{"formula": "amorphous phase of In-Ga-Zn-O with 10:1:1 cation stoichiometry", "case": "O atom (of a hydroxyl; neighbours Zn at 2.16 Å (which has 4 O), In at 2.31 Å (6 O), In at 2.34 Å (6 O); H at 0.980 Å; 0.98 Å from the defect) at interstitial H (charge -1; as a hydroxyl; nearest metals Zn at 2.5 Å, In at 2.6 Å, In at 2.6 Å, In at 3.0 Å and In at 3.3 Å)", "xc": "LAK ΔSCF on r2SCAN geometries", "remark": "a learned potential made the glass; it may ionize in a larger cell; metals trap two of the electrons, and in HSE06 such forms are almost never as stable as charge +1; without the cell's charged background, about 0.2 eV higher per unit of positive charge", "O 1s chemical shift in binding energy, referenced to the average of all O sites in the defect-free film [eV]": 1.48}
{"formula": "low-density a-InGaZnO4 (ρ = 5.53 g/cm³)", "case": "O atom (neighbours Ga at 1.86 Å (which has 4 O), Ga at 1.89 Å (3 O), Zn at 2.11 Å (3 O), Zn at 2.11 Å (4 O); 3.13 Å from the defect) at an O vacancy holding one H (charge -1; as H on metal; the missing O was bonded to 3 In and 1 Ga; nearest metals Ga at 1.9 Å, In at 2.6 Å, In at 2.7 Å, In at 3.1 Å and Ga at 3.2 Å)", "xc": "LAK ΔSCF on r2SCAN geometries", "remark": "not checked against measurements; a learned potential made the glass; metals trap two of the electrons, and in HSE06 such forms are almost never as stable as charge +1; includes a lasting rearrangement of the glass; without the cell's charged background, about 0.2 eV higher per unit of positive charge", "O 1s chemical shift in binding energy, referenced to the average of all O sites in the defect-free film [eV]": 0.56}
{"formula": "amorphous phase of In-Ga-Zn-O with 1:2:1 cation stoichiometry", "case": "O atom (neighbours Zn at 1.93 Å (which has 4 O), Ga at 1.96 Å (4 O), In at 2.14 Å (5 O), In at 2.58 Å (6 O); 2.04 Å from the defect) at an O vacancy holding one H (charge -1; as H on metal; the missing O was bonded to 1 In, 2 Ga and 1 Zn; nearest metals Ga at 1.8 Å, In at 2.0 Å, In at 2.2 Å, Zn at 2.5 Å and In at 3.2 Å)", "xc": "LAK ΔSCF on r2SCAN geometries", "remark": "not checked against measurements; a learned potential made the glass; the structure isn't a minimum in HSE06; metals trap two of the electrons, and in HSE06 such forms are almost never as stable as charge +1; without the cell's charged background, about 0.2 eV higher per unit of positive charge", "O 1s chemical shift in binding energy, referenced to the average of all O sites in the defect-free film [eV]": -1.01}
{"formula": "(001)Si/Al2O3 structure", "case": "O atom (bonded to 3 Al at 1.75 to 2.10 Å; 6.9 Å into the amorphous Al2O3 from the interface) in a stack", "xc": "PBEsol ΔSCF on HSE06 geometries", "remark": "atoms' shifts narrowly missed their lab check; one small model of the interface", "E_B − ⟨E_B⟩ for O 1s (average taken inside the amorphous Al2O3) [eV]": -0.57, "initial-state shift ΔE_B of the O 1s level relative to its mean in the interior of the amorphous Al2O3 [eV]": -0.31, "final-state part of the O 1s CLS (vs. a-Al2O3 interior mean) [eV]": -0.26}
{"formula": "dried a-SiO2 slab with a free OH coverage of 1.4 nm⁻² and strained Si exposed at the surface", "case": "O atom (in C4H8O; bonded to C, and to Si of the surface) of reacted butanal (inserted into a surface Si-O bond), surface concentration Γ = 0.69 nm⁻²", "xc": "r2SCAN ΔSCF on r2SCAN+rVV10 geometries", "remark": "not checked against measurements; one small patch, and a learned potential made the glass; the surface is metastable, as it has a lower form; other products may be lower", "core-level O 1s binding-energy shift (relative to O bonded to C in gaseous butanal) [eV]": -0.15, "initial-state part of the O 1s shift (relative to O bonded to C in gaseous butanal) [eV]": 1.03, "final-state (screening) part of the O 1s shift (relative to O bonded to C in gaseous butanal) [eV]": -1.18}
{"formula": "clean NiSi(010) (Pnma setting, b the shortest axis)", "case": "O atom (in CO; bonded to C) of reacted Cr(CO)6 (split into C5CrO5 (on Ni and Si) and CO (on Ni)), surface concentration Γ = 0.89 nm⁻²", "xc": "RPBE ΔSCF on r2SCAN+rVV10 geometries", "remark": "not checked against measurements; the thin slab distorts; the surface is metastable, as it has a lower form; other products may be lower", "O 1s binding energy shift relative to O bonded to C in gas-phase Cr(CO)6 (work function of the adsorbate-free surface added) [eV]": -2.54}
{"formula": "amorphous Al2O3 on an amorphous InGaZn4O7 substrate", "case": "O atom (bonded to 3 Al at 1.73 to 2.01 Å; 1.4 Å from the defect's centre; 2.3 Å into the amorphous Al2O3 from the interface) at an O vacancy with added 2 H (charge +2; 1.4 Å into the amorphous Al2O3 from the interface) in a stack", "xc": "HSE06 ΔSCF", "remark": "atoms' shifts narrowly missed their lab check; one small model of the interface; includes a wider rearrangement of the stack", "O 1s BE shift vs. the same atom without the defect [eV]": 1.71}
{"formula": "amorphous In-Ga-O with In:Ga = 1:1", "case": "O atom (of those within 4 Å) whose 1s level changes most at interstitial H (charge -1)", "xc": "HSE06 ΔSCF on r2SCAN geometries", "remark": "not checked against measurements; a learned potential made the glass; without the cell's charged background, about 0.2 eV higher per unit of positive charge; some sites include a lasting rearrangement of the glass; most sites probably have a lower form", "mean O 1s binding energy of 16 sites minus that of all O atoms in the defect-free film [eV]": -0.20, "O 1s binding energy minus its mean over O atoms in the defect-free film, lowest of 16 sites [eV]": -0.80, "O 1s core-level binding energy shift relative to the O average in the defect-free film (maximum over 16 sites) [eV]": 0.59, "relative O 1s binding energy (O mean in the defect-free film set to zero), mean across the 5 sites with 2 In + 1 Ga coordination [eV]": -0.43, "relative O 1s binding energy (O mean in the defect-free film set to zero), mean across the 6 sites with 1 In + 2 Ga coordination [eV]": -0.02}
{"formula": "amorphous In-Ga oxide (In:Ga = 2:1)", "case": "O atom (neighbours Ga at 1.90 Å (which has 5 O), In at 2.03 Å (4 O), In at 2.04 Å (5 O)), defect-free, quenched sample 1", "xc": "r2SCAN ΔSCF", "remark": "not checked against measurements; a learned potential made the glass", "O 1s chemical shift in binding energy, referenced to the average of all O sites in the defect-free film [eV]": -0.04}
{"formula": "amorphous SiO2 on amorphous InGaZnO4", "case": "O atom (bonded to 2 Si at 1.63 Å with an angle of 131°; 4.9 Å from the defect's centre; 5.5 Å into the amorphous SiO2 from the interface) at an O vacancy (charge 0; 3.0 Å into the amorphous SiO2 from the interface) in a stack", "xc": "HSE06 ΔSCF", "remark": "atoms' shifts narrowly missed their lab check; one small model of the interface; includes this model's interface dipole", "O 1s core-level shift with respect to the mean binding energy in the interior of a-InGaZnO4 without the defect [eV]": 1.50}
{"formula": "α-alumina", "sg": "#167", "case": "silicon–vacancy defect pair (Si_Al–V_Al), charge -2, atom: O with 1 Si at 1.76 Å and 2 Al at 1.80 to 1.81 Å, 1.8 Å from the defect", "xc": "r2SCAN ΔSCF", "remark": "such values missed their lab check", "O 1s BE shift vs. pristine crystal [eV]": -0.89, "initial-state component of the oxygen 1s XPS chemical shift, referenced to the defect-free host [eV]": -1.02, "final-state relaxation contribution to the O 1s BE shift from the perfect-lattice value [eV]": 0.13}
{"formula": "aluminum-doped HfO2/SiO2 on (001) silicon", "case": "O atom (bonded to 1 Si at 1.63 Å, 1 Al at 1.82 Å and 1 Hf at 2.23 Å; 0.2 Å into the amorphous HfO2 from the SiO2/HfO2 interface nearest the channel's lower face) in a stack", "xc": "PBEsol ΔSCF on HSE06 geometries", "remark": "atoms' shifts narrowly missed their lab check; one small model of the interface; includes this model's interface dipole", "O 1s photoelectron peak shift in binding energy, zeroed at the mean line within the amorphous SiO2 film on the channel's upper side [eV]": 0.42, "O 1s ΔBE (initial-state part, ref. mean BE inside a-SiO2 on the top side of the channel) [eV]": 0.79, "core-hole screening component of the oxygen 1s XPS shift from the mean peak position inside the amorphous SiO2 covering the channel's top face [eV]": -0.37}
{"formula": "amorphous In-Ga-Zn oxide (In:Ga:Zn = 3:1:1)", "case": "random atom, defect-free", "xc": "r2SCAN ΔSCF", "remark": "not checked against measurements; a learned potential made the glass", "average O 1s chemical shift for oxygen bonded to 3 In (5 sites, relative to the mean oxygen binding energy in the defect-free film) [eV]": -0.43, "relative O 1s binding energy (O mean in the defect-free film set to zero), mean across the 7 sites with 3 In + 1 Ga coordination [eV]": 0.29, "average O 1s chemical shift for oxygen bonded to 4 In (4 sites, relative to the mean oxygen binding energy in the defect-free film) [eV]": -0.05, "mean Zn 2p binding energy of 8 sites minus that of all Zn atoms in the defect-free film [eV]": -0.10, "Zn 2p binding energy minus its mean over Zn atoms in the defect-free film, lowest of 8 sites [eV]": -0.31, "Zn 2p core-level binding energy shift relative to the Zn average in the defect-free film (maximum over 8 sites) [eV]": 0.10}
{"formula": "amorphous In-Ga-Zn oxide (In:Ga:Zn = 5:1:6)", "case": "O atom (neighbours Ga at 2.03 Å (which has 5 O), Zn at 2.07 Å (4 O), In at 2.13 Å (6 O), In at 2.25 Å (5 O); 2.52 Å from the defect) at an O vacancy holding two H (charge 0; as two H on metals; the missing O was bonded to 2 In and 1 Ga; nearest metals Ga at 1.8 Å, In at 2.1 Å, Zn at 3.0 Å, In at 3.2 Å and Zn at 3.4 Å)", "xc": "r2SCAN ΔSCF", "remark": "not checked against measurements; a learned potential made the glass; includes a lasting rearrangement of the glass", "O 1s chemical shift in binding energy, referenced to the average of all O sites in the defect-free film [eV]": -0.47}
{"formula": "(110)Si/SiO2 structure", "case": "O atom (bonded to 2 Si at 1.61 to 1.64 Å with an angle of 137°; 2.6 Å from the defect's centre; 5.4 Å into the amorphous SiO2 from the interface) at an O vacancy (charge 0; 4.7 Å into the amorphous SiO2 from the interface) in a stack", "xc": "r2SCAN ΔSCF on HSE06 geometries", "remark": "atoms' shifts narrowly missed their lab check; one small model of the interface", "O 1s core-level shift with respect to the mean binding energy in the interior of a-SiO2 without the defect [eV]": -0.12}
{"formula": "TiN(111)/orthorhombic Hf0.5Zr0.5O2/TiN(111) stack with 5.6 additional O atoms per nm²", "case": "O atom (bonded to 3 Ti at 2.08 to 2.16 Å, 1 Al at 2.11 Å and 1 Hf at 2.15 Å; bonded to the added Al; 1.2 Å outside the electrode's outer plane that the polarization points towards) at Al on N's site (in the electrode's outer plane that the polarization points towards) in a stack", "xc": "r2SCAN ΔSCF", "remark": "atoms' shifts narrowly missed their lab check; one small model of the interface; the oxide has a head-to-head domain wall; includes a wider rearrangement of the stack; atoms move off their sites; the shift's zero is unsure by a few tenths of an eV", "core-level O 1s binding-energy shift (relative to the mean line 3 to 5.5 Å from the metal in the orthorhombic Hf0.5Zr0.5O2 without the defect) [eV]": 0.04}